## low-density a-InGaZnO4 model with ρ = 5.24 g·cm⁻³, Zn atom (bonded to 4 O; 2.32 Å from the defect) at an O vacancy (charge +2; the missing O was bonded to 2 Ga and 1 Zn; nearest metals Ga at 1.8 Å, Ga at 2.0 Å, Zn at 2.3 Å, Zn at 3.0 Å and Zn at 3.7 Å)
DFT (r2SCAN) results
remark: not checked against measurements; a learned potential made the glass; includes a lasting rearrangement of the glass; without the cell's charged background, about 0.2 eV higher per unit of positive charge; with the core hole its sign may differ
initial-state chemical shift of the Zn 1s binding energy from its mean in the defect-free film: 0.23 eV
initial-state zinc 1s core-electron binding energy minus that of the same atom without the defect: 0.35 eV